DFT results

compound; symmetry; case; theory; remark; result
the gas-phase dissociation SiCl3I → SiCl3 + I; -; -; CCSD(T)//ωB97X-D3(BJ); not checked against measurements; energy required to break the bond at T = 0 K 3.06 eV
ZB GaAs; -; boron diffusing interstitially, path: the lowest for long-range travel, charge +1; r2SCAN; "a rival form or path lies close; this method missed its lab check"; "ΔP_min, lowest principal value of the transition-state elastic dipole tensor less the orientational average of the ground-state one (P > 0 for expansion) -6.0 eV; ΔP2 (ΔP1 ≤ ΔP2 ≤ ΔP3), principal values of the saddle-point elastic dipole minus the orientation-averaged ground-state dipole, positive = expansive -0.1 eV; maximum eigenvalue of the elastic dipole difference P_saddle − ⟨Pgs⟩, with ⟨ ⟩ the average over orientations (positive = expansive) 8.5 eV"
isolated slab with 6 metal-atom layers built from bulk ferroelectric Pca21 HfO₂ in the (001) orientation; -; polar axis along c, uptake of 3 H₂O per face per 26 Å² cell, face polarity as cut; HSE06 on r2SCAN+rVV10 geometries; not checked against measurements; parent bulk phase energy with the monoclinic (P21/c) bulk set to zero 72.4 meV per cation
gas-phase DEA reaction CH₂BrI + e⁻ → CH₂Br⁻ + I; -; -; PBE0-D3(BJ)//ωB97X-D3(BJ); not checked against measurements; thermodynamic threshold energy at 0 K 1.39 eV
methylated amorphous SiO₂ with 2.8 × 10¹⁴ Si-CH₃/cm² and 1.4 × 10¹⁴ OH/cm² (SiOCH model); -; reaction O-H* + SiH3(NSi2H6) → O-SiH3* + disilazane, surface cell area 1.45 nm², p = 10 Pa; transition-state theory on HSE06-D3(BJ)//r2SCAN+rVV10; "r2SCAN+rVV10 missed its lab check on sticking probabilities; one patch of a glass that a learned potential made; the slab may have a lower form"; "log10 of net reaction events per site per second at 150 °C, disregarding competing reactions -5.2; log10 of net reaction events per site per second at 250 °C, disregarding competing reactions -4.4; log10 of net reaction events per site per second at 350 °C, disregarding competing reactions -3.9; log10 of net reaction events per site per second at 450 °C, disregarding competing reactions -3.5"
amorphous In-Ga-Zn oxide (In:Ga:Zn = 4:2:3); -; "Zn atom (neighbours O at 1.93, 1.95, 2.02 and 2.05 Å; nearest metal In at 3.04 Å; 2.35 Å from the defect) at interstitial H (charge +1; as a hydroxyl; nearest metals Zn at 2.4 Å, Zn at 2.5 Å, Ga at 2.6 Å, In at 2.7 Å and In at 2.8 Å)"; HSE06 on r2SCAN geometries; "such values missed their lab check; a learned potential made the glass; the sign means little, as η is near 1"; "nuclear quadrupole coupling constant C_Q of ⁶⁷Zn 19.2 MHz; EFG asymmetry parameter η 0.97"
wurtzite GaN with 16.7% La on the cation sublattice; -; (0001) film under -1% biaxial strain, one quasirandom Ga₄₀La₈N₄₈ supercell, lowest of the unconstrained polarization-reversal paths found, 48 f.u. reversed; r2SCAN; not checked against measurements; ΔEsw (switching barrier) 71.7 meV per formula unit
polar orthorhombic (Pca21) ZrO2 with Ba on 6.25% of the cation sites and compensating vacancies on 3.12% of the O sites; -; (001) film at +2% biaxial strain, one quasi-random Zr30Ba2O62 cell, single domain, axis 1 the long one and 3 along the polarization as counted from fluorite; LDA; not checked against measurements; "piezoelectric stress coefficient e33 -2.44 C/m²; piezoelectric stress coefficient e31 -2.12 C/m²; piezoelectric stress coefficient e32 -2.47 C/m²; piezoelectric stress coefficient e15 -0.54 C/m²; piezoelectric stress coefficient e24 0.40 C/m²"
Pd3P; Pnma; r2SCAN structure, axes c < a < b; HSE06 + Boltzmann transport with a constant mean free path; not checked against measurements; "orbital contribution to the transverse MR ratio (3-axis avg., B·λ = 100 T·nm) 1.9 %; orbital contribution to the transverse MR ratio (3-axis avg., B·λ = 1000 T·nm) 47 %; longitudinal orbital MR ratio [ρ(B) − ρ(0)]/ρ(0) at Bℓ = 100 T nm, three-axis mean 0.96 %; longitudinal orbital MR ratio [ρ(B) − ρ(0)]/ρ(0) at Bℓ = 1000 T nm, three-axis mean 19 %"
the reaction Mo(C6H6)(NH2)* → Mo(C6H6)* + NH2* on Mo/N-terminated β-Mo2N(001); -; -; rev-vdW-DF2; this method puts whole depositions too far uphill; reaction energy at infinite separation of the adsorbed species 0.33 eV
SiCl₂OCH(CH₃)₂(a) → SiClOCH(CH₃)₂(a) + Cl(a) step on the C49-TiSi₂(021) slab terminated by Si (bulk cell with a < c < b); -; -; RPBE//rev-vdW-DF2; the barrier may be too low, as DFT didn't follow the whole path; ETS − EIS, with the adsorbed reactant as initial state 0.32 eV
gaseous FeI2(CO); -; name: carbonyldiiodoiron; r2SCAN-D4//ωB97X-D3(BJ); not checked against measurements; "ionization energy without geometry relaxation 8.49 eV; adiabatic ionization energy (rearranged cation) 8.81 eV; electron affinity E(optimized neutral) − E(optimized anion) 3.10 eV"
the reaction Si(CH3)2(OC(CH3)(CHC(CH3)(O)))* → acac* + Si(CH3)2* on Ni(111); -; acac: acetylacetonate; rev-vdW-DF2; this method missed its lab check; ETS − EIS, with the adsorbed reactant as initial state 0.56 eV
reaction Al(acac)(CH3)* → Al(acac)* + CH3* on Mo(321); -; acac: acetylacetonate; RPBE//rev-vdW-DF2; this method puts whole depositions too far uphill; reaction energy at infinite separation of the adsorbed species -0.68 eV
shorted thin-film capacitor of wurtzite-structured Al₀.₇₅Sc₀.₂₅N(0001) with Si-terminated NiSi₂(111) as top and bottom electrodes; -; 8 cation planes thick, ordered alloy with zigzag chains of the rarer cation, fluorite-type NiSi2 strained to fit the film, abrupt single-domain model; PBEsol with a finer k-mesh on r2SCAN+rVV10 geometries; "the same calculation in r2SCAN+rVV10 missed its lab check; includes any change in the interface's bonding"; n-type SBH difference between polarization states (away from minus toward the electrode) 0.11 eV
homogeneous gas-phase silylation step AlH(CH₃)₂ + SiHCl₃ → Al(SiCl₃)(CH₃)₂ + H₂; -; -; transition-state theory with Eckart tunneling on r2SCAN-D4//ωB97X-D3(BJ); not checked against measurements; "log₁₀[k∞(100 °C)/(cm³ molec⁻¹ s⁻¹)] -24.2; log₁₀[k∞(200 °C)/(cm³ molec⁻¹ s⁻¹)] -22.3; log₁₀[k∞(300 °C)/(cm³ molec⁻¹ s⁻¹)] -20.9; log₁₀[k∞(400 °C)/(cm³ molec⁻¹ s⁻¹)] -20.0"